{"compound": "Co₆N", "space_group": "P3̄1m, trigonal", "method": "TM", "net magnetic moment μ [Bohr magnetons per atom]": 1.27}
{"compound": "Cr₄Zn₂CO", "space_group": "P3̄m1, trigonal", "method": "DFT-r2SCAN", "remark": "not the ground state; doubtful", "c33 [GPa]": 370.0, "c44 [GPa]": 121.4, "VRH Poisson's ratio": 0.242, "isotropic aggregate VP [km/s]": 7.071, "isotropic aggregate VS [km/s]": 4.126, "Debye characteristic temperature from elastic data [K]": 619.2}
{"compound": "Zr₃W", "space_group": "Immm, orthorhombic", "method": "RPA@r2SCAN", "enthalpy of formation [eV/atom]": 0.14}
{"compound": "Ca₄Ag₃Ge", "space_group": "R3̄m, rhombohedral", "system": "-0.8% uniaxial strain along [11-20]", "method": "SevenNet-l3i5 (machine-learned potential)", "strain energy per atom [meV per atom]": 0.254, "uniaxial tensile stress (negative in compression) [GPa]": -0.400}